First-principles data

Crystal  Case  Theory  Remark  Result
a bilayer of WSiGeN4 (N-Si-N-W-N-Ge-N from the bottom) on MoSi2N4 in AbBcBbA AbBcBbA stacking  sites lettered from the bottom, anions in capitals, strained to a common lattice  HSE06-D3(BJ) on r2SCAN+rVV10 geometries  not checked against measurements  potential step ΔV (upper minus lower vacuum) -561.5 mV
non-crystalline In–Ga–Zn oxide with [In]:[Ga]:[Zn] = 10:1:1  O atom (bonded to 3 In and 1 Ga at 2.06 to 2.31 Å), defect-free, quenched sample 7  LAK on r2SCAN geometries  such values missed their lab check; a learned potential made the glass  ¹⁷O quadrupole coupling C_Q (eQV_zz/h) 1.64 MHz